LDA gives HgZn3S4 (P-43m) a calculated largest spacing between adjacent energy levels near the Fermi level of 1.302 eV and a calculated E_LUMO − E_HOMO of 1.302 eV.